First-principles data

Calculations on Au substituting for Pt in L11 PtPd in R-3m (1 in 16) with DFT (PBE) (remark: doubtful) yield a density of states within about 0.4 eV of the Fermi level of 1.573 states/eV per atom.